{"formula": "diamond cubic Si", "sg": "Fd-3m, No. 227", "case": "N(Si)-Au(Si) associate, charge +1, Cs symmetry", "xc": "PBEsol at r2SCAN's lattice", "average N–Si bond length (3 bonds of the defect N, 64-site supercell, single k-point) [Å]": 1.865}
{"formula": "4H-SiC", "case": "v(C)-N(C) associate, 4H polytype, charge 0, Cs symmetry", "xc": "RPBE at r2SCAN's lattice", "average N–Si bond length over 3 bonds to the defect N [Å]": 1.814}